gaseous TaH2F2, name: difluorodihydridotantalum by ωB97M-V//ωB97X-D3(BJ) → Ta 5d AO contribution to the ionized MO (vertical ionization) 92 %, share of the vertical-ionization hole orbital not accounted for by the isolated atoms' occupied shells 4 %, RMS radius of the orbital vacated by vertical ionization 1.3 Å
gaseous TaI3, name: tantalum triiodide by ωB97M-V//ωB97X-D3(BJ) (remark: a ground state's spin is unsure) → Ta 5d AO contribution to the ionized MO (vertical ionization) 73 %, I 5p AO contribution to the ionized MO (vertical ionization) 24 %, RMS radius of the orbital vacated by vertical ionization 1.8 Å
gaseous Ta(NtBu)(NH2)2, name: diamido(tert-butylimido)tantalum by ωB97M-V//ωB97X-D3(BJ) → Ta 5d AO contribution to the ionized MO (vertical ionization) 66 %, Ta 6s AO contribution to the ionized MO (vertical ionization) 32 %, RMS radius of the orbital vacated by vertical ionization 1.6 Å
gaseous TaMe3, name: trimethyltantalum by ωB97M-V//ωB97X-D3(BJ) (remark: a ground state's spin is unsure; spin-contaminated) → Ta 5d AO contribution to the ionized MO (vertical ionization) 73 %, Ta 6s AO contribution to the ionized MO (vertical ionization) 22 %, RMS radius of the orbital vacated by vertical ionization 1.6 Å
gaseous Ta(NtBu)H, name: (tert-butylimido)hydridotantalum by ωB97M-V//ωB97X-D3(BJ) (remark: a ground state's spin is unsure; spin-contaminated; lacks the spin-orbit correction) → Ta 5d AO contribution to the ionized MO (vertical ionization) 50 %, Ta 6s AO contribution to the ionized MO (vertical ionization) 40 %, share of the vertical-ionization hole orbital not accounted for by the isolated atoms' occupied shells 6 %, RMS radius of the orbital vacated by vertical ionization 1.6 Å
gaseous TaF3Cl, name: chlorotrifluorotantalum by ωB97M-V//ωB97X-D3(BJ) → Ta 5d AO contribution to the ionized MO (vertical ionization) 63 %, Ta 6s AO contribution to the ionized MO (vertical ionization) 16 %, F 2p AO contribution to the ionized MO (vertical ionization) 10 %, Cl 3p AO contribution to the ionized MO (vertical ionization) 6 %, share of the vertical-ionization hole orbital not accounted for by the isolated atoms' occupied shells 5 %, RMS radius of the orbital vacated by vertical ionization 1.5 Å
gaseous TaOCl2, name: dichlorooxotantalum by ωB97M-V//ωB97X-D3(BJ) → Ta 5d AO contribution to the ionized MO (vertical ionization) 66 %, Ta 6s AO contribution to the ionized MO (vertical ionization) 28 %, RMS radius of the orbital vacated by vertical ionization 1.4 Å
gaseous Ta(OMe)4, name: tetramethoxotantalum by ωB97M-V//ωB97X-D3(BJ) → Ta 5d AO contribution to the ionized MO (vertical ionization) 60 %, Ta 6s AO contribution to the ionized MO (vertical ionization) 24 %, O 2p AO contribution to the ionized MO (vertical ionization) 13 %, RMS radius of the orbital vacated by vertical ionization 1.6 Å
gaseous TaH4, name: tantalum tetrahydride by ωB97M-V//ωB97X-D3(BJ) → Ta 5d AO contribution to the ionized MO (vertical ionization) 97 %, RMS radius of the orbital vacated by vertical ionization 1.3 Å
gaseous TaCl2(OEt), name: dichloro(ethoxo)tantalum by ωB97M-V//ωB97X-D3(BJ) (remark: spin-contaminated) → Ta 5d AO contribution to the ionized MO (vertical ionization) 67 %, Ta 6s AO contribution to the ionized MO (vertical ionization) 29 %, RMS radius of the orbital vacated by vertical ionization 1.5 Å